formula & space group & theory & result & experiment \\
\hline
LiNbO3-type TaLiO₃ & - & HSE & calculated least direct gap 5.44 eV; density 7.46 g/cm³; energy above competing phases -38 meV/atom & smallest direct gap = 4.9 eV (298 K), density = 7.45 g/cm³ (3m, single crystal) \\
Al₅Ga₂RbO₂N₆ & Cmc2₁, orthorhombic & HSE & calculated least direct gap 4.06 eV & - \\